Computed values

Calculations on Al2BeSiN4 (I-42m) with derived from the RPA on the volume (on r2SCAN's orbitals) yield a density (RPA) of 3.217 g/cc.
Calculations on GaCuHf (P63/mmc) with r²SCAN yield a bulk modulus B of 141 GPa.
With r²SCAN, we obtain for Ca4Ni2RhC5 (C2/m) a mass density of 3.81 g/cc, an energy relative to competing phases of 20 meV/atom, a cohesive energy (E_coh) of 5.38 eV per atom and an electronic DOS g(EF) of 0.21 per eV per atom.
Calculations on Sr3SiO (Pnma) with r2SCAN+rVV10 yield a total magnetic moment per atom of 0.00 μB/atom.
Calculations on MoZrN2 (Pnma) with r²SCAN yield a bulk modulus B of 291 GPa.
Calculations on Co5Si3 (P63/mcm) with r²SCAN yield a shear modulus G of 88 GPa and an E of 231 GPa.
Calculations on D019 Co3Pt (P63/mmc) with r²SCAN yield a shear modulus G of 97 GPa and an E of 255 GPa.
Calculations on the (110) surface of ZrNiPb (F-43m) (no spin) with r²SCAN yield a surface energy σ of 1.79 J/m².